DFT results

low-density amorphous InGaZnO4 (5.24 g/cm³), Ga atom (bonded to 4 O at 1.77 to 1.94 Å), defect-free, melt-quenched sample 7 by LAK on r²SCAN geometries (remark: such values missed their lab check; a learned potential made the glass) => C_Q(⁷¹Ga) -27.7 MHz